Task: estimate the PBEsol on HSE06 geometries result for the Zr$_{Al}$-V$_{N}$ associate in wurtzite AlN [P6$_3$mc] (charge -1, spin 1/2, about Cs symmetry, nucleus: Al with 4 N at 1.87 to 1.90 Å, 3.32 Å from the atom with the most spin, mean of 2 alike).
Answer: quadrupole coupling eQVzz/h of ²⁷Al 1.87 MHz and net spin on the atom (in its Voronoi cell) 0.002 electrons